Calculated properties

X1-erbium monosilicate
functional: DFT (r2SCAN)
Er RMS displacement per axis at 298 K: 0.065 Å
Si RMS displacement per axis at 298 K: 0.061 Å
O RMS displacement per axis at 298 K: 0.081 Å

tetratitanium heptoxide (Ti$_4$O$_7$) in P1
functional: r²SCAN+U
Ti RMS displacement per axis at 298 K: 0.066 Å
O RMS displacement per axis at 298 K: 0.075 Å

SrLa$_3$V$_4$O$_{16}$ (strontium lanthanum vanadium oxide) in P$\bar{4}$m2
functional: DFT (r2SCAN)
Sr RMS displacement per axis at 298 K: 0.090 Å
La RMS displacement per axis at 298 K: 0.083 Å
V RMS displacement per axis at 298 K: 0.082 Å
O RMS displacement per axis at 298 K: 0.112 Å

YMgNi$_4$ intermetallic in F$\bar{4}$3m
functional: DFT (r2SCAN)
Y RMS displacement per axis at 298 K: 0.075 Å
Mg RMS displacement per axis at 298 K: 0.091 Å
Ni RMS displacement per axis at 298 K: 0.076 Å

B1 K1 Na2 O3 in Pmmn
functional: DFT (r2SCAN)
K RMS displacement per axis at 298 K: 0.137 Å
Na RMS displacement per axis at 298 K: 0.114 Å
B RMS displacement per axis at 298 K: 0.095 Å
O RMS displacement per axis at 298 K: 0.119 Å

Bi10Te3 in R-3m
functional: r²SCAN+rVV10
Bi RMS displacement per axis at 298 K: 0.126 Å
Te RMS displacement per axis at 298 K: 0.109 Å

bismuth arsenate (BiAsO$_4$) in P2$_1$/c
functional: DFT (r2SCAN)
Bi RMS displacement per axis at 298 K: 0.094 Å
As RMS displacement per axis at 298 K: 0.074 Å
O RMS displacement per axis at 298 K: 0.105 Å

CaCrTeO6 in P-31c
functional: DFT (r2SCAN)
Ca RMS displacement per axis at 298 K: 0.085 Å
Cr RMS displacement per axis at 298 K: 0.069 Å
Te RMS displacement per axis at 298 K: 0.065 Å
O RMS displacement per axis at 298 K: 0.084 Å

Cu3Au-type TiIr$_3$
functional: DFT (r2SCAN)
Ti RMS displacement per axis at 298 K: 0.059 Å
Ir RMS displacement per axis at 298 K: 0.050 Å

silver iodide (AgI) in P6$_3$mc
functional: r²SCAN+rVV10
Ag RMS displacement per axis at 298 K: 0.204 Å
I RMS displacement per axis at 298 K: 0.176 Å

Ti$_5$Si$_4$ (titanium silicide) in Pnma
functional: DFT (r2SCAN)
Ti RMS displacement per axis at 298 K: 0.063 Å
Si RMS displacement per axis at 298 K: 0.066 Å

Na$_3$B$_{20}$ (sodium boride) in Cmmm
functional: DFT (r2SCAN)
Na RMS displacement per axis at 298 K: 0.122 Å
B RMS displacement per axis at 298 K: 0.066 Å